First-principles data

* Ti3MnRu2 (P4/mmm): r²SCAN N_3d(EF) of Ti in states/(eV·Ti atom) 0.25, N_3d(EF) of Mn in states/(eV·Mn atom) 0.52, N_4d(EF) of Ru in states/(eV·Ru atom) 0.099
* MnGa (C2/m): r²SCAN N_3d(EF) of Mn in states/(eV·Mn atom) 0.44, N_4s(EF) of Ga in states/(eV·Ga atom) 0.020, N_4p(EF) of Ga in states/(eV·Ga atom) 0.21
* Ni2TaGa (#194): r²SCAN N_3d(EF) of Ni in states/(eV·Ni atom) 0.56, N_5d(EF) of Ta in states/(eV·Ta atom) 0.76, N_4s(EF) of Ga in states/(eV·Ga atom) 0.009, N_4p(EF) of Ga in states/(eV·Ga atom) 0.31
* Cr8Ir (#139): r²SCAN N_3d(EF) of Cr in states/(eV·Cr atom) 0.62, N_5d(EF) of Ir in states/(eV·Ir atom) 1.81
* Mn3C (trimanganese carbide) (#182): r²SCAN N_3d(EF) of Mn in states/(eV·Mn atom) 0.80, N_2p(EF) of C in states/(eV·C atom) 0.13
* La3Pd2Cu4 (#12): r²SCAN N_5d(EF) of La in states/(eV·La atom) 1.12, N_4f(EF) of La in states/(eV·La atom) 0.10, N_4d(EF) of Pd in states/(eV·Pd atom) 0.14, N_3d(EF) of Cu in states/(eV·Cu atom) 0.081
* Ba3AgBi6Se13 (#11): r2SCAN+rVV10 N_4d(EF) of Ag in states/(eV·Ag atom) 0.60, N_5d(EF) of Ba in states/(eV·Ba atom) 0.072, N_6s(EF) of Bi in states/(eV·Bi atom) 0.029, N_6p(EF) of Bi in states/(eV·Bi atom) 0.020, N_4p(EF) of Se in states/(eV·Se atom) 0.30
* LaY2Mg3Ir3 (#38): r²SCAN N_5d(EF) of La in states/(eV·La atom) 0.78, N_4f(EF) of La in states/(eV·La atom) 0.083, N_4d(EF) of Y in states/(eV·Y atom) 0.67, N_5d(EF) of Ir in states/(eV·Ir atom) 0.30
* Ba2PdCmO6 (Fm-3m): r²SCAN N_5d(EF) of Ba in states/(eV·Ba atom) 0.009, N_4d(EF) of Pd in states/(eV·Pd atom) 0.25, curium 6d projected DOS at the Fermi energy per eV per curium atom 0.014, curium 5f projected DOS at the Fermi energy per eV per curium atom 1.11, N_2p(EF) of O in states/(eV·O atom) 0.20
* Ta6RhAu (Pm-3): r²SCAN N_5d(EF) of Ta in states/(eV·Ta atom) 0.84, N_4d(EF) of Rh in states/(eV·Rh atom) 0.39, N_5d(EF) of Au in states/(eV·Au atom) 0.22
* Sc2Rh3Si5 (#72): r²SCAN N_3d(EF) of Sc in states/(eV·Sc atom) 0.59, N_4d(EF) of Rh in states/(eV·Rh atom) 0.31, N_3p(EF) of Si in states/(eV·Si atom) 0.23
* La2Pd4ZnAs3 (#115): r²SCAN N_5d(EF) of La in states/(eV·La atom) 0.60, N_4f(EF) of La in states/(eV·La atom) 0.11, N_4d(EF) of Pd in states/(eV·Pd atom) 0.27, N_3d(EF) of Zn in states/(eV·Zn atom) 0.009, N_4s(EF) of As in states/(eV·As atom) 0.041, N_4p(EF) of As in states/(eV·As atom) 0.37
* Y5Ge3O (P63/mcm): r²SCAN N_4d(EF) of Y in states/(eV·Y atom) 0.54, N_4s(EF) of Ge in states/(eV·Ge atom) 0.003, N_4p(EF) of Ge in states/(eV·Ge atom) 0.046, N_2p(EF) of O in states/(eV·O atom) 0.032
* TbCrB4 (Pbam): r²SCAN N_5d(EF) of Tb in states/(eV·Tb atom) 0.085, N_3d(EF) of Cr in states/(eV·Cr atom) 0.11, N_2p(EF) of B in states/(eV·B atom) 0.013
* Au3InSn2 (#139): r²SCAN N_5d(EF) of Au in states/(eV·Au atom) 0.083, N_5s(EF) of In in states/(eV·In atom) 0.14, N_5p(EF) of In in states/(eV·In atom) 0.45, N_5s(EF) of Sn in states/(eV·Sn atom) 0.072, N_5p(EF) of Sn in states/(eV·Sn atom) 0.61
* ordered Ba2SeBr0.5Cl0.5 (#10): r2SCAN+rVV10 N_5d(EF) of Ba in states/(eV·Ba atom) 0.76, N_4p(EF) of Se in states/(eV·Se atom) 0.036, N_4p(EF) of Br in states/(eV·Br atom) 0.036, N_3p(EF) of Cl in states/(eV·Cl atom) 0.035
* Mg2CuAg (#123): r²SCAN N_3d(EF) of Cu in states/(eV·Cu atom) 0.055, N_4d(EF) of Ag in states/(eV·Ag atom) 0.026
* YAgGe (#189): r²SCAN N_4d(EF) of Y in states/(eV·Y atom) 0.21, N_4d(EF) of Ag in states/(eV·Ag atom) 0.014, N_4s(EF) of Ge in states/(eV·Ge atom) 0.002, N_4p(EF) of Ge in states/(eV·Ge atom) 0.062
* La5SbSe4 (Immm): r2SCAN+rVV10 N_5d(EF) of La in states/(eV·La atom) 0.80, N_4f(EF) of La in states/(eV·La atom) 0.19, N_5s(EF) of Sb in states/(eV·Sb atom) 0.003, N_5p(EF) of Sb in states/(eV·Sb atom) 0.11, N_4p(EF) of Se in states/(eV·Se atom) 0.063
* Cr5Se8 (#12): r²SCAN N_3d(EF) of Cr in states/(eV·Cr atom) 0.25, N_4p(EF) of Se in states/(eV·Se atom) 0.29
* MnNi6In (#123): r²SCAN N_3d(EF) of Mn in states/(eV·Mn atom) 0.23, N_3d(EF) of Ni in states/(eV·Ni atom) 0.55, N_5s(EF) of In in states/(eV·In atom) 0.057, N_5p(EF) of In in states/(eV·In atom) 0.20
* FrLiAmO3 (#63): r²SCAN N_6d(EF) of Am in states/(eV·Am atom) 0.043, N_5f(EF) of Am in states/(eV·Am atom) 1.12, N_2p(EF) of O in states/(eV·O atom) 0.11
* Nb4Mo2Al3C3 (C2/c): r²SCAN N_4d(EF) of Nb in states/(eV·Nb atom) 0.52, N_4d(EF) of Mo in states/(eV·Mo atom) 0.74, N_3p(EF) of Al in states/(eV·Al atom) 0.086, N_2p(EF) of C in states/(eV·C atom) 0.059
* Gd3Co2Ge3 (Cmcm): r²SCAN N_5d(EF) of Gd in states/(eV·Gd atom) 0.29, N_4f(EF) of Gd in states/(eV·Gd atom) 0.022, N_3d(EF) of Co in states/(eV·Co atom) 0.46, N_4s(EF) of Ge in states/(eV·Ge atom) 0.011, N_4p(EF) of Ge in states/(eV·Ge atom) 0.18